When a two-dimensional structure of PtPI in P3m1 (N = 4 layers) is calculated with PBE+D3(BJ), the average nearest-neighbour interatomic distance is 2.549 Å, the thickness between the outermost atoms is 18.94 Å and the average spacing between neighboring layers is 5.312 Å.

When a sheet of BiSb3Se4Te2 is calculated with hybrid DFT (HSE06), the theoretical largest energy gap near the Fermi level is 1.289 eV and the theoretical highest occupied to lowest unoccupied eigenvalue gap is 1.289 eV.

We ran rev-vdW-DF2 on ordered Sn₀.₂₅Si₀.₇₅O₂ in C2/m and found that its cell volume per atom is 9 Å³ per atom.

When the (110) surface of YPbPSe in P4/mmm (8.9 Å film) is calculated with DFT (PBE), the average nearest-neighbour interatomic distance is 2.850 Å, the distance between the top and bottom atomic planes of the slab is 6.270 Å and the closest atom–atom distance is 2.695 Å.

When CeCu₂SiGe in I4mm is calculated with DFT (PBEsol), the maximum spin magnetic moment on a single atom is 0.419 Bohr magnetons.

When IrSn₄ in Ccce is calculated with DFT (PBE) (remark: doubtful), the density of states N(E) averaged over approximately EF ± 0.2 eV is 0.431 states/eV per atom.

When the (110) facet of diamond-cubic germanium in Fd3̄m (slab thickness 18.3 Å, H-passivated) is calculated with SCAN, the E_vac − E_VBM is 4.4 eV.

When Mg₂PdZn in P4/mmm is calculated with DFT (PBEsol), the density of states N(E) averaged over approximately EF ± 0.2 eV is 0.309 states/eV per atom.

When the (110) facet of ordered Hf₀.₇₅Ti₀.₂₅C in P4/mmm (film thickness 6.8 Å) is calculated with DFT (PBEsol), the density of states N(E) averaged over approximately EF ± 0.2 eV is 0.189 states/eV per atom.

We ran PET-OMat-S+D3(BJ) (machine-learned potential) on ordered Cd₀.₅Hg₀.₅BeS₂ in P3m1 and found that its heat of formation is -0.6 eV per atom.

We ran DFT (r2SCAN) on ordered Cs₁.₅K₀.₅Ag₂TiTe₄ in Amm2 and found that its heat of formation is -0.9 eV per atom.

When the (010) facet of NaBiS₂ (sodium bismuth disulfide) in Fdd2 (film thickness 11.6 Å) is calculated with DFT (PBE), the E_vac − E_VBM is 4.9 eV.

Experimentally, WGe2 (I4/mmm) has a = 3.337, c = 8.276 Å (MoSi2 type, W-rich limit of homogeneity range, quenched from 77 kbar synthesis, X-ray powder diffraction) and a density of 12.1 g/cm³ (MoSi2 type, X-ray density, Ge-rich limit of homogeneity range, X-ray powder diffraction). When WGe2 in I4/mmm is calculated with DFT (PBEsol), the lattice parameter a is 3.306 Å, the cell length c is 8.197 Å, the mass per unit volume is 12.20 g/cm³, the average nearest-neighbour interatomic distance is 2.678 Å and the closest atom–atom distance is 2.671 Å.

We ran HSE06@PBE on the (010) facet of ordered AlAs₀.₇₅Sb₀.₂₅ in Cm (film thickness 4.1 Å) and found that its theoretical E_gap is 2.4 eV.

We ran DFT (PBEsol) on the Pb_{In} defect (site 2 of 2) in ordered In₀.₄Ga₀.₂Al₀.₄As in Cm (substitution level 1/6) (remark: doubtful) and found that its total spin moment ms of the cell is 0.263 Bohr magnetons and its maximum spin magnetic moment on a single atom is 0.028 Bohr magnetons.

When the C_{N} defect (next to 1 Al and 3 In) in ordered In₀.₅Al₀.₅N in P3m1 (5.56% C doping) is calculated with DFT (r2SCAN), the lattice parameter a is 3.306 Å, the cell length c is 5.494 Å, the average bond length at the dopant site (4 nearest neighbors) is 2.072 Å and the volumetric strain based on volume per atom is 0.522 %.